DFT results

CaMgAsBr (space group Pmm2) / GW (G0W0@PBE) / calculated electronic band gap 2.0 eV
Ga₂AlAs₃ (space group Imm2), (001)-plane biaxial strain: -0.8% / HSE06@PBE / calculated electronic band gap 1.7 eV
LuCuAsI (space group P3m1), using the LuCuPI cell parameters / revPBE / calculated electronic band gap 1.1 eV
ordered Sn₀.₅Si₀.₅O₂ (space group P2), uniaxial [010] strain of -1% / r²SCAN / calculated electronic band gap 2.8 eV
MoFeB₂ (space group Pmc2₁), +2% biaxial (100) strain at constant perpendicular cell length / PBEsol / calculated electronic band gap 0.0 eV
Zr₂Ti₄NbN₇ (space group R-3m), 12 GPa / LDA / calculated electronic band gap 0.0 eV
ordered SrZr₀.₅Ti₀.₅O₃ (space group Pmm2) / HSE06 / calculated electronic band gap 3.9 eV
AgLaO₂ (space group I4₁/amd) / r²SCAN / calculated electronic band gap 0.7 eV